According to r2SCAN with spin–orbit coupling, holes in ZnY$_2$S$_4$ (Pnma) has an absolute Seebeck coefficient S(T = 900 K) at doping level N = 1e+18 cm⁻³ of 690 μV K⁻¹, an absolute Seebeck coefficient S(T = 900 K) at doping level N = 1e+19 cm⁻³ of 492 μV K⁻¹, an absolute Seebeck coefficient S(T = 900 K) at doping level N = 1e+20 cm⁻³ of 297 μV K⁻¹ and an absolute Seebeck coefficient S(T = 900 K) at doping level N = 1e+21 cm⁻³ of 123 μV K⁻¹. At the r2SCAN+rVV10 level, Y$_2$SiCl$_2$ (P$\bar{3}$m1) (at 300 K) shows a median velocity of phonons carrying heat along the worst-conducting direction of 1.0 km s⁻¹ and a τ$_{median}$ of heat carriers along the axis of smallest κ of 44 ps. At the DFT-r2SCAN level, Ni$_6$YSi$_4$ (P$\bar{6}$m2) shows an Eliashberg coupling constant λ of 0.29, a proportion of the total e-ph coupling strength λ carried by the three lowest-lying branches of 21 %, a superconducting transition temperature of 0.00 K, a T$_c$ (anisotropic) of 0.00 K, a phonon-enhanced Sommerfeld coefficient of 17 mJ/(K² mol of formula units) and an electronic density of states N(E$_F$) for both spin directions of 0.52 per eV per atom. According to r2SCAN with spin–orbit coupling, holes in ScLaSrO$_4$ (Cmc2$_1$) has an absolute Seebeck coefficient S(T = 900 K) at doping level N = 1e+18 cm⁻³ of 807 μV K⁻¹, an absolute Seebeck coefficient S(T = 900 K) at doping level N = 1e+19 cm⁻³ of 609 μV K⁻¹, an absolute Seebeck coefficient S(T = 900 K) at doping level N = 1e+20 cm⁻³ of 411 μV K⁻¹ and an absolute Seebeck coefficient S(T = 900 K) at doping level N = 1e+21 cm⁻³ of 222 μV K⁻¹. At the DFT-r2SCAN level, CdSiN2 (Pna21) (at 600 K) shows a κ$_{ph}$ ∥ a of 10 W/(m K), a b-axis lattice thermal conductivity of 11 W/(m K) and a lattice thermal conductivity κ$_l$ in the c direction of 12 W/(m K). At the DFT-r2SCAN level, Dy$_2$OS$_2$ (P2$_1$/c) (remark: without LO-TO splitting) shows a highest phonon wavenumber at q = 0 (without LO–TO splitting) of 528 cm⁻¹. At the r2SCAN+U level, MnOF (Imma) (at 300 K) shows a κ$_{ph}$ ∥ a of 19 W/(m K), a b-axis lattice thermal conductivity of 4.9 W/(m K) and a lattice thermal conductivity κ$_l$ in the c direction of 7.9 W/(m K). At the r2SCAN with spin–orbit coupling level, holes in Ga$_4$BaO$_7$ (Pmn2$_1$) shows an absolute Seebeck coefficient S(T = 600 K) at doping level N = 1e+18 cm⁻³ of 765 μV K⁻¹, an absolute Seebeck coefficient S(T = 600 K) at doping level N = 1e+19 cm⁻³ of 567 μV K⁻¹, an absolute Seebeck coefficient S(T = 600 K) at doping level N = 1e+20 cm⁻³ of 369 μV K⁻¹ and an absolute Seebeck coefficient S(T = 600 K) at doping level N = 1e+21 cm⁻³ of 173 μV K⁻¹. According to PBEsol+U, ordered Ta$_{0.5}$Nb$_{1.5}$P$_3$O$_{12}$ (R3) (remark: has imaginary modes; without LO-TO splitting) has a highest phonon wavenumber at q = 0 (without LO–TO splitting) of 1223 cm⁻¹. At the DFT-r2SCAN level, BaSr11Al4O16F4 (P422) (remark: signs depend on the cell's orientation) shows a piezoelectric strain coefficient d$_{14}$ of 0.5 pC/N. According to r2SCAN+U, Rh$_3$FeZn$_2$O$_8$ (R$\bar{3}$m) (at 300 K) has a frequency at 50% cumulative lattice thermal conductivity of 66 cm⁻¹ and a frequency at 90% cumulative lattice thermal conductivity of 183 cm⁻¹. According to r2SCAN with spin–orbit coupling, holes in MgBiO$_3$ (R3) (remark: The undoped crystal's own electrons and holes change the coefficient by 10 μV/K or more up to 10¹⁸ per cm³ at 900 K, and the second set's often at heavier doping and lower temperature too. Those values hang on the gap, and on giving electrons and holes the same relaxation time. r2SCAN usually makes a gap too narrow. HSE06 gives these bands a gap of 1.97 eV) has a maximum power factor per unit relaxation time (PF/τ) at 300 K of 13 ×10¹⁰ W/(m K² s), a maximum power factor per unit relaxation time (PF/τ) at 600 K of 22 ×10¹⁰ W/(m K² s) and a maximum power factor per unit relaxation time (PF/τ) at 900 K of 24 ×10¹⁰ W/(m K² s). According to r2SCAN with spin–orbit coupling, Pb$_6$S$_5$ (C2/m) (remark: The undoped crystal's own electrons and holes change the coefficient by 10 μV/K or more up to 10²⁰ per cm³ at 300 K, up to 10²⁰ at 600 K and up to 10²¹ at 900 K, and the second set's often at heavier doping and lower temperature too. Those values, of which some even have their sign reversed, hang on the overlap, and on giving electrons and holes the same relaxation time. r2SCAN can close a real gap. HSE06 gives these bands no gap) has a Seebeck coeff. (intrinsic, 3rd most conductive direction, 300 K) of -84 μV K⁻¹, a Seebeck coeff. (intrinsic, 3rd most conductive direction, 600 K) of -119 μV K⁻¹ and a Seebeck coeff. (intrinsic, 3rd most conductive direction, 900 K) of -120 μV K⁻¹. At the r2SCAN+rVV10 level, CeCs$_2$I$_4$Br$_2$ (C2/m) shows an atomic volume of 42.9 Å³/atom. According to DFT-r2SCAN, LaY3V4O16 (C222) has a maximum Pockels coefficient r$_{max}$ of 0.29 pm/V, a maximum electro-optic figure of merit n³r of 2.07 pm/V and a highest n³r normalized by the relative permittivity in the field direction of 0.18 pm/V. According to r2SCAN with spin–orbit coupling, holes in Hg2CdO2(SO4) (P-1) has an absolute Seebeck coefficient S(T = 900 K) at doping level N = 1e+18 cm⁻³ of 717 μV K⁻¹, an absolute Seebeck coefficient S(T = 900 K) at doping level N = 1e+19 cm⁻³ of 519 μV K⁻¹, an absolute Seebeck coefficient S(T = 900 K) at doping level N = 1e+20 cm⁻³ of 321 μV K⁻¹ and an absolute Seebeck coefficient S(T = 900 K) at doping level N = 1e+21 cm⁻³ of 129 μV K⁻¹. According to r2SCAN+U, Sc$_2$MnCoO$_6$ (P2$_1$/c) (at 300 K) has a phonon frequency below which 50% of the heat is carried for a grain size of 100 nm of 100 cm⁻¹ and a phonon frequency below which 90% of the heat is carried for a grain size of 100 nm of 330 cm⁻¹. According to DFT-HSE06, CrDyTeO$_6$ (P$\bar{3}$1c) has an ε$_{inf}$ of 3.81, a refractive index (RI) of 1.95, a linear birefringence of 0.152, a normal-incidence reflectance below the band gap of 0.104 and an electronic part of the polarisability (α$_{el}$) of 12.7 Å³ per formula unit. According to DFT-r2SCAN, D019 MoCo3 (P63/mmc) has an average Mo vibrational frequency ω$_{av}$ of 184 cm⁻¹ and an average Co vibrational frequency ω$_{av}$ of 218 cm⁻¹. At the r2SCAN+rVV10 level, MgSrTe$_2$ (R$\bar{3}$m) shows a one-dimensional rms displacement of Sr atoms at 298 K of 0.110 Å, a one-dimensional rms displacement of Mg atoms at 298 K of 0.132 Å and a one-dimensional rms displacement of Te atoms at 298 K of 0.103 Å. According to r2SCAN with spin–orbit coupling, holes in B-V2O5 (C2/c) has an absolute Seebeck coefficient S(T = 900 K) at doping level N = 1e+18 cm⁻³ of 802 μV K⁻¹, an absolute Seebeck coefficient S(T = 900 K) at doping level N = 1e+19 cm⁻³ of 606 μV K⁻¹, an absolute Seebeck coefficient S(T = 900 K) at doping level N = 1e+20 cm⁻³ of 409 μV K⁻¹ and an absolute Seebeck coefficient S(T = 900 K) at doping level N = 1e+21 cm⁻³ of 223 μV K⁻¹. According to r2SCAN+rVV10, HoRbSe$_2$ (R$\bar{3}$m) (at 600 K) has a phonon frequency below which 50% of the heat is carried for a grain size of 100 nm of 56 cm⁻¹ and a phonon frequency below which 90% of the heat is carried for a grain size of 100 nm of 110 cm⁻¹. At the DFT-r2SCAN level, RbTaP$_2$O$_8$ (C2/m) shows a formation energy of -2.68 eV atom⁻¹. According to r2SCAN+rVV10, SnK$_2$As$_2$S$_6$ (P$\bar{3}$) (at 600 K) has a median velocity of phonons carrying heat along the worst-conducting direction of 1.4 km s⁻¹ and a τ$_{median}$ of heat carriers along the axis of smallest κ of 3.4 ps.